1. CuIr3In8 [Pm-3m]: HSE06 bulk modulus 102 GPa
2. Y₃Ca₃As₂PS₃ [Cm]: PBEsol bulk modulus 68 GPa
3. cadmium tin selenide Cd₂SnSe₄ [I4̄]: PET-OMAD-S (machine-learned potential) bulk modulus 30 GPa
4. intermetallic TaTi₅ [P6/mmm]: EAM (force field) bulk modulus 115 GPa